Computed values

TaNb3P4O4 [Cm] was studied in PBEsol, where its lowest optical phonon at the zone centre (negative if imaginary) equals -122.2 cm⁻¹. Within PBEsol, AlTi4O2S [P-6m2, no. 187] is found to have a lowest optical phonon at the zone centre (negative if imaginary) of 115.6 cm⁻¹, a resistivity from phonons at 300 K (in the basal plane) of 110.5 μΩ cm, a resistivity from phonons at 300 K (along c) of 117.6 μΩ cm, an electron-phonon coupling constant λ of 0.736 and an electrons' mean free path at 300 K of 2.110 nm. Within PET-MAD-S 1.6 (machine-learned potential), InAlPAs [Pmm2] (+0.75% uniaxial strain along [001]) is found to have a lowest optical phonon at the zone centre (negative if imaginary) of 50.83 cm⁻¹. Mo3TiCN3 [Pm-3m, no. 221] was studied in SevenNet-l3i5 (machine-learned potential), where its lowest optical phonon at the zone centre (negative if imaginary) equals -216.7 cm⁻¹. Within PET-OMat-S (machine-learned potential), AuBiS2 [R-3m] (+1.5% biaxial strain in the (0001) plane) is found to have a lowest optical phonon at the zone centre (negative if imaginary) of 38.88 cm⁻¹. Within MACE-MPA-0 (machine-learned potential), GaScLi2Se4 [I-4, no. 82] is found to have a lowest optical phonon at the zone centre (negative if imaginary) of 63.07 cm⁻¹. Rb2CsKAg4Se4 [C2/m] (on the lattice of Rb2CsKAg4Te4) was studied in r²SCAN, where its lowest optical phonon at the zone centre (negative if imaginary) equals 29.83 cm⁻¹. BaCu2GaGe [I-4m2] was studied in PET-MAD-S 1.6 (machine-learned potential), where its lowest optical phonon at the zone centre (negative if imaginary) equals 59.53 cm⁻¹.